[HISS + transition-state theory with a kT/h prefactor] O vacancy near the interface of SiO2 on both polar faces of 4H-SiC, 0.4 Å into the amorphous SiO2 from interface 2, the C face, (000-1), of 4H-SiC against SiO2, total charge +1, reaction: among the atoms of Si-H-C, a step that breaks C-H and forms C-Si and O-H (remark: one path at one site in one model; a more direct path may be much lower; not checked against measurements): log10(kf/s⁻¹) with zero-point energy correction at 125 °C = -10.4, log10(kf/s⁻¹) with zero-point energy correction at 400 °C = -0.7
[HISS + transition-state theory with a kT/h prefactor] a regular Si-O bond near the interface of SiO2 on Si0.75Ge0.25(001) strained to Si, 0.6 Å into the Si0.75Ge0.25 from interface 1, total charge 0, reaction: Si-O + H2 → Si-H + H-O (remark: one path at one site in one model; the reactants have a lower arrangement; not checked against measurements): log10(kf/s⁻¹) with zero-point energy correction at 125 °C = -17.9, log10(kf/s⁻¹) with zero-point energy correction at 400 °C = -5.1
[HISS + transition-state theory with a kT/h prefactor] three-coordinated Si dangling-bond site (neighbours: two Si, one O) near the interface of La-doped HfO2/SiO2 on a Si(001) substrate, 0.5 Å into the Si from interface 1, the upper (001) face of Si against SiO2, total charge 0, reaction: Si• + H2 → Si-H + H (remark: one path at one site in one model; the released atom ends up bonded, not free; may include a change elsewhere in the stack; the same calculation in HSE06 missed its lab check): log10(kf/s⁻¹) with zero-point energy correction at 125 °C = 2.8, log10(kf/s⁻¹) with zero-point energy correction at 400 °C = 7.2
[r²SCAN + transition-state theory with a kT/h prefactor] O vacancy near the interface between monoclinic HfO2(001) and amorphous SiO2, HfO2 on top, 2.2 Å into the amorphous SiO2 from interface 1, total charge 0, reaction: among the atoms of Si-Si + HF, a step that breaks Hf-F, O-Si, Si-F, Si-O and Si-H and forms Si-H and Si-F (remark: one path at one site in one model; a more direct path may be much lower; not checked against measurements): log10(kf/s⁻¹) with zero-point energy correction at 125 °C = -14.9, log10(kf/s⁻¹) with zero-point energy correction at 400 °C = -3.3, log10 of the ZPE-corrected reverse rate constant in s⁻¹ at 125 °C = 7.9, log10 of the ZPE-corrected reverse rate constant in s⁻¹ at 400 °C = 10.2
[r²SCAN + transition-state theory with a kT/h prefactor] N dangling bond (backed by two Si) near the interface of Si3N4 on the polar faces of GaN, 3.3 Å into the amorphous Si3N4 from interface 2, the N face, (000-1), of GaN against Si3N4, total charge 0, reaction: N• + H2 → N-H + H (remark: one path at one site in one model; the released atom ends up bonded, not free; more than one step, with one saddle converged; not checked against measurements): log10(kf/s⁻¹) with zero-point energy correction at 125 °C = 9.5, log10(kf/s⁻¹) with zero-point energy correction at 400 °C = 11.1
[HSE06 + transition-state theory with a kT/h prefactor] a regular Al-O bond near the interface of amorphous Al2O3 on amorphous InGa3Zn2O8, 0.8 Å into the amorphous Al2O3 from interface 2, total charge 0, reaction: Al-O + H2 → Al-H + H-O (remark: one path at one site in one model; not checked against measurements): log10(kf/s⁻¹) with zero-point energy correction at 125 °C = 9.4, log10(kf/s⁻¹) with zero-point energy correction at 400 °C = 11.1
[r²SCAN+rVV10 + transition-state theory with a kT/h prefactor] a Si dangling bond (backed by two N and one O) near the interface of Si4O5N2 on Si(001), 1.9 Å into the amorphous Si4O5N2 from interface 1, total charge 0, reaction: Si-H + H′2 → Si-H′ + HH′ (remark: one path at one site in one model; not checked against measurements): log10(kf/s⁻¹) with zero-point energy correction at 125 °C = -22.4, log10(kf/s⁻¹) with zero-point energy correction at 400 °C = -7.8, log10 of the ZPE-corrected reverse rate constant in s⁻¹ at 125 °C = -22.8, log10 of the ZPE-corrected reverse rate constant in s⁻¹ at 400 °C = -8.0
[RPBE + transition-state theory with a kT/h prefactor] SiO2 on Si(001) (model 3), Si dangling bond (backed by three Si, a centre of the Pb family) near the interface, 0.9 Å into the Si from interface 1, total charge 0, reaction: Si• + H2 → Si-H + H (remark: one path at one site in one model; the released atom ends up bonded, not free; the same calculation in HSE06 missed its lab check): log10(kf/s⁻¹) with zero-point energy correction at 125 °C = -1.5, log10(kf/s⁻¹) with zero-point energy correction at 400 °C = 4.6, log10 of the ZPE-corrected reverse rate constant in s⁻¹ at 125 °C = 5.1, log10 of the ZPE-corrected reverse rate constant in s⁻¹ at 400 °C = 8.5
[r²SCAN + transition-state theory with a kT/h prefactor] oxygen vacancy near the a-Al2O3/a-InGaZn4O7 interface, 2.1 Å into the amorphous Al2O3 from interface 2, total charge +2, reaction: H in the O vacancy + H on a nearby anion → the vacancy + H2 (remark: one path at one site in one model; not checked against measurements): log10(kf/s⁻¹) with zero-point energy correction at 125 °C = -3.4, log10(kf/s⁻¹) with zero-point energy correction at 400 °C = 3.5
[r²SCAN+rVV10 + transition-state theory with a kT/h prefactor] model 2 of the a-SiO2/a-InGaZnO4 interface with a nearby oxygen vacancy, 0.5 Å into the amorphous InGaZnO4 from interface 2, total charge 0, reaction: among the atoms of the O vacancy + H2, a step that breaks In-Si, Zn-O and H-H and forms In-O, In-O, In-O, In-H, Zn-O, Zn-O and Si-H (remark: one path at one site in one model; a more direct path may be much lower; not checked against measurements): log10(kf/s⁻¹) with zero-point energy correction at 125 °C = -1.4, log10(kf/s⁻¹) with zero-point energy correction at 400 °C = 4.6, log10 of the ZPE-corrected reverse rate constant in s⁻¹ at 125 °C = -13.6, log10 of the ZPE-corrected reverse rate constant in s⁻¹ at 400 °C = -2.5
[r²SCAN + transition-state theory with a kT/h prefactor] normal O site near the interface of an amorphous HfO2 film on amorphous InGa3Zn2O8, 2.6 Å into the amorphous InGa3Zn2O8 from interface 2, total charge +1, reaction: O-H → H on another O, sought towards the channel's middle (remark: one path at one site in one model; not checked against measurements): log10(kf/s⁻¹) with zero-point energy correction at 125 °C = 7.6, log10(kf/s⁻¹) with zero-point energy correction at 400 °C = 10.0
[r²SCAN + transition-state theory with a kT/h prefactor] Si dangling bond backed by two Si and one Ge near the interface of the HfO2/SiO2 stack on Si0.75Ge0.25(001) strained to Si, 0.4 Å into the Si0.75Ge0.25 from interface 1, the upper (001) face of Si0.75Ge0.25 against SiO2, total charge +1, reaction: Si-H + H in a bond of the channel → bare Si + H2 (remark: one path at one site in one model; the reactants have a lower arrangement; the same calculation in HSE06 missed its lab check): log10(kf/s⁻¹) with zero-point energy correction at 125 °C = 2.9, log10(kf/s⁻¹) with zero-point energy correction at 400 °C = 7.2
[r²SCAN + transition-state theory with a kT/h prefactor] a Ga dangling bond (backed by two As and one O) near the interface of Al2O3 on Ga-terminated GaAs(001), 0.5 Å into the GaAs from interface 2, the lower cation-terminated (001) face of GaAs against Al2O3, total charge +1, reaction: Ga-H + H on an anion → bare Ga + H2 (remark: one path at one site in one model; not checked against measurements): log10(kf/s⁻¹) with zero-point energy correction at 125 °C = 4.9, log10(kf/s⁻¹) with zero-point energy correction at 400 °C = 8.4, log10 of the ZPE-corrected reverse rate constant in s⁻¹ at 125 °C = 9.5, log10 of the ZPE-corrected reverse rate constant in s⁻¹ at 400 °C = 11.1
[RPBE + transition-state theory with a kT/h prefactor] normal In-O bond near the interface of a-HfO2 on a-In2O3, 0.5 Å into the amorphous In2O3 from interface 1, total charge 0, reaction: among the atoms of In-O + H2, a step that breaks In-O, In-O, In-O, In-O, In-O, In-O and H-H and forms In-O, In-O, In-O, In-H, In-H, In-O, In-O, In-O and O-H (remark: one path at one site in one model; a more direct path may be much lower; not checked against measurements): log10(kf/s⁻¹) with zero-point energy correction at 125 °C = 2.0, log10(kf/s⁻¹) with zero-point energy correction at 400 °C = 6.7, log10 of the ZPE-corrected reverse rate constant in s⁻¹ at 125 °C = -1.4, log10 of the ZPE-corrected reverse rate constant in s⁻¹ at 400 °C = 4.7
[HISS + transition-state theory with a kT/h prefactor] an N dangling bond (backed by three Ga) near the interface of SiO2 on GaN(1-100), 0.7 Å into the GaN from interface 2, total charge 0, reaction: N• + H2 → N-H + H (remark: one path at one site in one model; not checked against measurements): log10(kf/s⁻¹) with zero-point energy correction at 125 °C = 9.4, log10(kf/s⁻¹) with zero-point energy correction at 400 °C = 11.1, log10 of the ZPE-corrected reverse rate constant in s⁻¹ at 125 °C = 3.9, log10 of the ZPE-corrected reverse rate constant in s⁻¹ at 400 °C = 7.8
[LC-ωPBE + transition-state theory with a kT/h prefactor] N dangling bond (backed by two Si) near the interface of Si3N4 on the polar faces of Al0.25Ga0.75N, 3.3 Å into the amorphous Si3N4 from interface 2, the N face, (000-1), of Al0.25Ga0.75N against Si3N4, total charge 0, reaction: N• + H2 → N-H + H (remark: one path at one site in one model; the released atom ends up bonded, not free; an end point may not be fully relaxed; more than one step, with one saddle converged; the reactants have a lower arrangement; not checked against measurements): log10(kf/s⁻¹) with zero-point energy correction at 125 °C = 6.8, log10(kf/s⁻¹) with zero-point energy correction at 400 °C = 9.5